Calculated properties

rev-vdW-DF2 gives RhCl(CO)2(a) → Rh(CO)2(a) + Cl(a) on the Rh(111) surface with a preadsorbed hydrogen density of 11.9 atoms/nm² (simulation cell of 1.01 nm² in the surface plane) a Rh-Cl separation at the saddle point for the dissociating bond of 3.33 Å, a magnitude of the TS imaginary frequency with the slab atoms held fixed of 5 1/cm, a Bader charge on the adsorbate in the transition state (net) of -0.21 e and a zero-point energy correction to the forward activation energy of -0.01 eV.